First-principles data

formula; symmetry; system; theory; remark; result
Ge3Te2Se; C2/m; conduction-band electrons; r2SCAN with spin–orbit coupling; The undoped crystal's own electrons and holes change the coefficient by 10 μV/K or more up to 10¹⁸ per cm³ at 300 K, up to 10¹⁹ at 600 K and up to 10²⁰ at 900 K, and the second set's often at heavier doping and lower temperature too. Those values, of which some even have their sign reversed, hang on the gap, and on giving electrons and holes the same relaxation time. r2SCAN usually makes a gap too narrow. HSE06 gives these bands a gap of 0.31 eV; "Seebeck coefficient at 600 K (doping 1e+18 per cm³) 46 μV/K; Seebeck coefficient at 600 K (doping 1e+19 per cm³) -165 μV/K; Seebeck coefficient at 600 K (doping 1e+20 per cm³) -232 μV/K; Seebeck coefficient at 600 K (doping 1e+21 per cm³) -114 μV/K"
rock-salt ScN; -; conduction-band electrons; r2SCAN with spin–orbit coupling; The undoped crystal's own electrons and holes change the coefficient by 10 μV/K or more up to 10¹⁹ per cm³ at 600 K and up to 10¹⁹ at 900 K, and the second set's often at heavier doping and lower temperature too. Those values hang on the gap, and on giving electrons and holes the same relaxation time. r2SCAN usually makes a gap too narrow. HSE06 gives these bands a gap of 0.91 eV; "Seebeck coefficient at 600 K (doping 1e+18 per cm³) -181 μV/K; Seebeck coefficient at 600 K (doping 1e+19 per cm³) -315 μV/K; Seebeck coefficient at 600 K (doping 1e+20 per cm³) -164 μV/K; Seebeck coefficient at 600 K (doping 1e+21 per cm³) -49 μV/K"
SrMg2WN4; Pmn2_1; valence-band holes; r2SCAN with spin–orbit coupling; -; "Seebeck coefficient at 600 K (doping 1e+18 per cm³) 785 μV/K; Seebeck coefficient at 600 K (doping 1e+19 per cm³) 587 μV/K; Seebeck coefficient at 600 K (doping 1e+20 per cm³) 390 μV/K; Seebeck coefficient at 600 K (doping 1e+21 per cm³) 201 μV/K"
ordered Mg0.5Zn0.5S; Pmn2_1; valence-band holes; HSE06 with spin–orbit coupling; -; "Seebeck coefficient at 600 K (doping 1e+18 per cm³) 693 μV/K; Seebeck coefficient at 600 K (doping 1e+19 per cm³) 495 μV/K; Seebeck coefficient at 600 K (doping 1e+20 per cm³) 303 μV/K; Seebeck coefficient at 600 K (doping 1e+21 per cm³) 138 μV/K"
Y2AgCuO4; P-6m2; valence-band holes; r2SCAN with spin–orbit coupling; -; "Seebeck coefficient at 600 K (doping 1e+18 per cm³) 795 μV/K; Seebeck coefficient at 600 K (doping 1e+19 per cm³) 597 μV/K; Seebeck coefficient at 600 K (doping 1e+20 per cm³) 398 μV/K; Seebeck coefficient at 600 K (doping 1e+21 per cm³) 194 μV/K"
Na5Zr2F13; C2/m; valence-band holes; r2SCAN with spin–orbit coupling; The holes are so heavy that they may hop rather than move in bands, which the calculation assumes; "Seebeck coefficient at 600 K (doping 1e+18 per cm³) 827 μV/K; Seebeck coefficient at 600 K (doping 1e+19 per cm³) 629 μV/K; Seebeck coefficient at 600 K (doping 1e+20 per cm³) 430 μV/K; Seebeck coefficient at 600 K (doping 1e+21 per cm³) 230 μV/K"
cubic perovskite PbTiO3; -; valence-band holes; r2SCAN with spin–orbit coupling; -; "Seebeck coefficient at 600 K (doping 1e+18 per cm³) 596 μV/K; Seebeck coefficient at 600 K (doping 1e+19 per cm³) 399 μV/K; Seebeck coefficient at 600 K (doping 1e+20 per cm³) 210 μV/K; Seebeck coefficient at 600 K (doping 1e+21 per cm³) 78 μV/K"
AgCd2AlTe4; I-42m; conduction-band electrons; HSE06 with spin–orbit coupling; -; "Seebeck coefficient at 600 K (doping 1e+18 per cm³) -319 μV/K; Seebeck coefficient at 600 K (doping 1e+19 per cm³) -143 μV/K; Seebeck coefficient at 600 K (doping 1e+20 per cm³) -47 μV/K"
Ag2HgSiTe3Se; Cm; valence-band holes; HSE06 with spin–orbit coupling; -; "Seebeck coefficient at 600 K (doping 1e+18 per cm³) 497 μV/K; Seebeck coefficient at 600 K (doping 1e+19 per cm³) 306 μV/K; Seebeck coefficient at 600 K (doping 1e+20 per cm³) 158 μV/K; Seebeck coefficient at 600 K (doping 1e+21 per cm³) 79 μV/K"
Rb2KBiF6; Fm-3m; valence-band holes; r2SCAN with spin–orbit coupling; -; "Seebeck coefficient at 600 K (doping 1e+18 per cm³) 773 μV/K; Seebeck coefficient at 600 K (doping 1e+19 per cm³) 574 μV/K; Seebeck coefficient at 600 K (doping 1e+20 per cm³) 376 μV/K; Seebeck coefficient at 600 K (doping 1e+21 per cm³) 175 μV/K"
Li2TaO3; C2/m; valence-band holes; r2SCAN with spin–orbit coupling; The undoped crystal's own electrons and holes change the coefficient by 10 μV/K or more up to 10¹⁸ per cm³ at 600 K and up to 10¹⁹ at 900 K, and the second set's often at heavier doping and lower temperature too. Those values hang on the gap, and on giving electrons and holes the same relaxation time. r2SCAN usually makes a gap too narrow. HSE06 gives these bands a gap of 1.46 eV; "Seebeck coefficient at 600 K (doping 1e+18 per cm³) 458 μV/K; Seebeck coefficient at 600 K (doping 1e+19 per cm³) 500 μV/K; Seebeck coefficient at 600 K (doping 1e+20 per cm³) 309 μV/K; Seebeck coefficient at 600 K (doping 1e+21 per cm³) 138 μV/K"
ordered MgTe0.25Se0.5S0.25; P-4m2; conduction-band electrons; HSE06 with spin–orbit coupling; -; "Seebeck coefficient at 600 K (doping 1e+18 per cm³) -393 μV/K; Seebeck coefficient at 600 K (doping 1e+19 per cm³) -204 μV/K; Seebeck coefficient at 600 K (doping 1e+20 per cm³) -68 μV/K"
Ca2AgTaO6; P2_1/m; valence-band holes; r2SCAN with spin–orbit coupling; The undoped crystal's own electrons and holes change the coefficient by 10 μV/K or more up to 10¹⁸ per cm³ at 600 K and up to 10¹⁹ at 900 K, and the second set's often at heavier doping and lower temperature too. Those values, of which some even have their sign reversed, hang on the gap, and on giving electrons and holes the same relaxation time. r2SCAN usually makes a gap too narrow. HSE06 gives these bands a gap of 1.67 eV; "Seebeck coefficient at 600 K (doping 1e+18 per cm³) 736 μV/K; Seebeck coefficient at 600 K (doping 1e+19 per cm³) 586 μV/K; Seebeck coefficient at 600 K (doping 1e+20 per cm³) 389 μV/K; Seebeck coefficient at 600 K (doping 1e+21 per cm³) 195 μV/K"
LaSb5O12; R-3m; conduction-band electrons; HSE06 with spin–orbit coupling; -; "Seebeck coefficient at 600 K (doping 1e+18 per cm³) -731 μV/K; Seebeck coefficient at 600 K (doping 1e+19 per cm³) -533 μV/K; Seebeck coefficient at 600 K (doping 1e+20 per cm³) -335 μV/K; Seebeck coefficient at 600 K (doping 1e+21 per cm³) -138 μV/K"
ScRuP; P-62m; valence-band holes; HSE06 with spin–orbit coupling; -; "Seebeck coefficient at 600 K (doping 1e+18 per cm³) -4 μV/K; Seebeck coefficient at 600 K (doping 1e+19 per cm³) -4 μV/K; Seebeck coefficient at 600 K (doping 1e+20 per cm³) -4 μV/K; Seebeck coefficient at 600 K (doping 1e+21 per cm³) -5 μV/K"
La2Zr2O7; Cmc2_1; valence-band holes; HSE06 with spin–orbit coupling; The holes are so heavy that they may hop rather than move in bands, which the calculation assumes; "Seebeck coefficient at 600 K (doping 1e+18 per cm³) 824 μV/K; Seebeck coefficient at 600 K (doping 1e+19 per cm³) 626 μV/K; Seebeck coefficient at 600 K (doping 1e+20 per cm³) 428 μV/K; Seebeck coefficient at 600 K (doping 1e+21 per cm³) 232 μV/K"
K2PdBr4; P4/mmm; conduction-band electrons; HSE06 with spin–orbit coupling; -; "Seebeck coefficient at 600 K (doping 1e+18 per cm³) -608 μV/K; Seebeck coefficient at 600 K (doping 1e+19 per cm³) -411 μV/K; Seebeck coefficient at 600 K (doping 1e+20 per cm³) -221 μV/K; Seebeck coefficient at 600 K (doping 1e+21 per cm³) -69 μV/K"
Zn2ScSbO6; R3; valence-band holes; HSE06 with spin–orbit coupling; -; "Seebeck coefficient at 600 K (doping 1e+18 per cm³) 825 μV/K; Seebeck coefficient at 600 K (doping 1e+19 per cm³) 627 μV/K; Seebeck coefficient at 600 K (doping 1e+20 per cm³) 429 μV/K; Seebeck coefficient at 600 K (doping 1e+21 per cm³) 232 μV/K"
LaPtSbO6; P312; conduction-band electrons; r2SCAN with spin–orbit coupling; -; "Seebeck coefficient at 600 K (doping 1e+18 per cm³) -781 μV/K; Seebeck coefficient at 600 K (doping 1e+19 per cm³) -582 μV/K; Seebeck coefficient at 600 K (doping 1e+20 per cm³) -386 μV/K; Seebeck coefficient at 600 K (doping 1e+21 per cm³) -198 μV/K"
Cs2Al2Si3O10; Fdd2; conduction-band electrons; r2SCAN with spin–orbit coupling; -; "Seebeck coefficient at 600 K (doping 1e+18 per cm³) -482 μV/K; Seebeck coefficient at 600 K (doping 1e+19 per cm³) -287 μV/K; Seebeck coefficient at 600 K (doping 1e+20 per cm³) -116 μV/K"
GeS; P4/nmm; holes; HSE06 with spin–orbit coupling; -; "Seebeck coefficient at 600 K (doping 1e+18 per cm³) 539 μV/K; Seebeck coefficient at 600 K (doping 1e+19 per cm³) 346 μV/K; Seebeck coefficient at 600 K (doping 1e+20 per cm³) 184 μV/K; Seebeck coefficient at 600 K (doping 1e+21 per cm³) 81 μV/K"
Ba3Ca2Si2N6; C2/c; valence-band holes; r2SCAN with spin–orbit coupling; -; "Seebeck coefficient at 600 K (doping 1e+18 per cm³) 679 μV/K; Seebeck coefficient at 600 K (doping 1e+19 per cm³) 481 μV/K; Seebeck coefficient at 600 K (doping 1e+20 per cm³) 286 μV/K; Seebeck coefficient at 600 K (doping 1e+21 per cm³) 111 μV/K"
NH6PO4; I-42d; conduction-band electrons; r2SCAN with spin–orbit coupling; -; "Seebeck coefficient at 600 K (doping 1e+18 per cm³) -498 μV/K; Seebeck coefficient at 600 K (doping 1e+19 per cm³) -303 μV/K; Seebeck coefficient at 600 K (doping 1e+20 per cm³) -127 μV/K"
CuInZrS3; Cmcm; valence-band holes; HSE06 with spin–orbit coupling; -; "Seebeck coefficient at 600 K (doping 1e+18 per cm³) 579 μV/K; Seebeck coefficient at 600 K (doping 1e+19 per cm³) 381 μV/K; Seebeck coefficient at 600 K (doping 1e+20 per cm³) 193 μV/K; Seebeck coefficient at 600 K (doping 1e+21 per cm³) 51 μV/K"
AgZn2BO4; I-42m; conduction-band electrons; r2SCAN with spin–orbit coupling; The undoped crystal's own electrons and holes change the coefficient by 10 μV/K or more up to 10¹⁸ per cm³ at 900 K, and the second set's often at heavier doping and lower temperature too. Those values hang on the gap, and on giving electrons and holes the same relaxation time. r2SCAN usually makes a gap too narrow. HSE06 gives these bands a gap of 2.09 eV; "Seebeck coefficient at 600 K (doping 1e+18 per cm³) -432 μV/K; Seebeck coefficient at 600 K (doping 1e+19 per cm³) -240 μV/K; Seebeck coefficient at 600 K (doping 1e+20 per cm³) -86 μV/K"
Sr2LaTaO6; P2_1/c; conduction-band electrons; r2SCAN with spin–orbit coupling; -; "Seebeck coefficient at 600 K (doping 1e+18 per cm³) -632 μV/K; Seebeck coefficient at 600 K (doping 1e+19 per cm³) -436 μV/K; Seebeck coefficient at 600 K (doping 1e+20 per cm³) -256 μV/K; Seebeck coefficient at 600 K (doping 1e+21 per cm³) -136 μV/K"
Rh6Sn5B2; P-62m; holes; r2SCAN with spin–orbit coupling; The undoped crystal's own electrons and holes change the coefficient by 10 μV/K or more up to 10²¹ per cm³ at 300 K, up to 10²¹ at 600 K and up to 10²¹ at 900 K, and the second set's often at heavier doping and lower temperature too. Those values hang on the overlap, and on giving electrons and holes the same relaxation time. r2SCAN can close a real gap. HSE06 gives these bands no gap; "Seebeck coefficient at 600 K (doping 1e+18 per cm³) 3 μV/K; Seebeck coefficient at 600 K (doping 1e+19 per cm³) 3 μV/K; Seebeck coefficient at 600 K (doping 1e+20 per cm³) 3 μV/K; Seebeck coefficient at 600 K (doping 1e+21 per cm³) 7 μV/K"
cinnabar HgTe; -; conduction-band electrons; HSE06 with spin–orbit coupling; -; "Seebeck coefficient at 600 K (doping 1e+18 per cm³) -516 μV/K; Seebeck coefficient at 600 K (doping 1e+19 per cm³) -327 μV/K; Seebeck coefficient at 600 K (doping 1e+20 per cm³) -173 μV/K; Seebeck coefficient at 600 K (doping 1e+21 per cm³) -65 μV/K"
AgGaSnTe4; I-4; conduction-band electrons; HSE06 with spin–orbit coupling; -; "Seebeck coefficient at 600 K (doping 1e+18 per cm³) -488 μV/K; Seebeck coefficient at 600 K (doping 1e+19 per cm³) -295 μV/K; Seebeck coefficient at 600 K (doping 1e+20 per cm³) -146 μV/K; Seebeck coefficient at 600 K (doping 1e+21 per cm³) -73 μV/K"
CdIn2Se4; I-42m; conduction-band electrons; r2SCAN with spin–orbit coupling; -; "Seebeck coefficient at 600 K (doping 1e+18 per cm³) -334 μV/K; Seebeck coefficient at 600 K (doping 1e+19 per cm³) -156 μV/K; Seebeck coefficient at 600 K (doping 1e+20 per cm³) -51 μV/K"
ordered Mg0.5Hg0.5SiP2; I-4; valence-band holes; r2SCAN with spin–orbit coupling; -; "Seebeck coefficient at 600 K (doping 1e+18 per cm³) 754 μV/K; Seebeck coefficient at 600 K (doping 1e+19 per cm³) 556 μV/K; Seebeck coefficient at 600 K (doping 1e+20 per cm³) 359 μV/K; Seebeck coefficient at 600 K (doping 1e+21 per cm³) 170 μV/K"
Rb3Er(PO4)2; P-3m1; valence-band holes; r2SCAN with spin–orbit coupling; The holes are so heavy that they may hop rather than move in bands, which the calculation assumes; "Seebeck coefficient at 600 K (doping 1e+18 per cm³) 840 μV/K; Seebeck coefficient at 600 K (doping 1e+19 per cm³) 642 μV/K; Seebeck coefficient at 600 K (doping 1e+20 per cm³) 443 μV/K; Seebeck coefficient at 600 K (doping 1e+21 per cm³) 244 μV/K"